the reaction MoO2I2* → MoO2I* + I* on Mo(110) by optB88-vdW//rev-vdW-DF2 (remark: the same calculation in rev-vdW-DF2 missed its lab check; it probably has a faster way to split) → intrinsic activation energy of the surface step, from the adsorbed reactant 0.29 eV, transition-state energy referenced to the vapour-phase reactant -5.85 eV
scission of surface-bound CHCHO into surface-bound HCO and CH on Ru(10-11) by optB88-vdW//rev-vdW-DF2 (remark: the same calculation in rev-vdW-DF2 missed its lab check) → intrinsic activation energy of the surface step, from the adsorbed reactant 0.76 eV
the reaction CH3NCH2* → CH3NCH* + H* on Si-terminated CoSi2(111) by rev-vdW-DF2 (remark: this method missed its lab check) → intrinsic activation energy of the surface step, from the adsorbed reactant 0.78 eV, transition-state energy referenced to the vapour-phase reactant -0.72 eV
C–C scission step star-C4* → CCC* + C* on the Rh (211) facet, star-C4: three bare carbon atoms around a fourth by RPBE//rev-vdW-DF2 → intrinsic activation energy of the surface step, from the adsorbed reactant 0.45 eV
surface reaction Ti(CH3C(CH2)CH3)I3(ads) → TiI3(ads) + CH3C(CH2)CH3(ads) on Al-terminated γ-TiAl(110) by r2SCAN+rVV10//rev-vdW-DF2 (remark: the same calculation in rev-vdW-DF2 missed its lab check; the energy of spin polarization is rev-vdW-DF2's; only an estimate, as no saddle converged; the slab's lower magnetic state isn't used) → intrinsic activation energy of the surface step, from the adsorbed reactant 0.28 eV
the reaction CHCHCH* → CHCHC* + H* on Si-terminated C54-TiSi2(111) by r2SCAN+rVV10//rev-vdW-DF2 (remark: the same calculation in rev-vdW-DF2 missed its lab check) → intrinsic activation energy of the surface step, from the adsorbed reactant 1.51 eV
CCHCHCHCHC(ads) → 2 CHCHC(ads) on Ir(111) by r2SCAN+rVV10//rev-vdW-DF2 (remark: the same calculation in rev-vdW-DF2 missed its lab check) → intrinsic activation energy of the surface step, from the adsorbed reactant 1.67 eV
surface reaction CH3NCH2_ads → CH3NCH_ads + H_ads on Ti5Si3(0001), Si/Ti termination by optB88-vdW//rev-vdW-DF2 (remark: the same calculation in rev-vdW-DF2 missed its lab check; the program warned about an electronic state) → intrinsic activation energy of the surface step, from the adsorbed reactant 0.41 eV, transition-state energy referenced to the vapour-phase reactant -2.38 eV